{"formula": "Nb5Ga3", "sg": "I4/mcm", "case": "r2SCAN structure", "xc": "r2SCAN with spin–orbit coupling", "a-axis ρ₀λ figure of merit in the constant-mean-free-path approximation [×10⁻¹⁶ Ω m²]": 32.4, "ρ₀λ product along c (constant mean free path approximation) [×10⁻¹⁶ Ω m²]": 13.9, "resistivity times electron mean free path (same λ for all states, from the directional mean of the conductivity) [×10⁻¹⁶ Ω m²]": 22.5}
{"formula": "TiF3 adsorbed on the Al-terminated (110) surface of γ-TiAl", "xc": "RPBE//rev-vdW-DF2", "remark": "the same calculation in rev-vdW-DF2 missed its lab check; may include the slab's own magnetism", "adsorption energy (negative values indicate binding) [eV]": -1.83, "formation energy with Ti(s), HF(g) and H2(g) as reference states [eV]": -5.20}
{"formula": "α-AlF3(01-12) (CN = 5 site)", "case": "reaction Al* + 3 F* + 2 NH3(g) → Al vacancy + AlF3(NH3)2(g) at a top Al atom (originally bonded to 5 F), in-plane supercell area: 1.92 nm2", "xc": "RPBE//r2SCAN+rVV10", "remark": "not checked against measurements", "ΔE_rxn per atom removed (overall reaction) [eV]": 1.12}
{"formula": "N vacancy near the interface of Si3N4 on the polar faces of Al0.25Ga0.75N", "case": "0.8 Å into the Al0.25Ga0.75N from interface 2, the N face, (000-1), of Al0.25Ga0.75N against Si3N4, at a site bonded to 3 Ga + 1 Si, Fermi level at the VBM of Al0.25Ga0.75N, against N2 molecules", "xc": "HSE06", "remark": "one site in one model; not checked against measurements", "formation energy of the defect with charge q = +3 [eV]": 0.07, "formation energy of the defect with charge q = +2 [eV]": 1.06, "formation energy of the defect with charge q = +1 [eV]": 1.55, "formation energy of the defect with charge q = 0 [eV]": 4.41, "formation energy of the defect with charge q = -1 [eV]": 7.41, "formation energy of the defect with charge q = -2 [eV]": 11.65}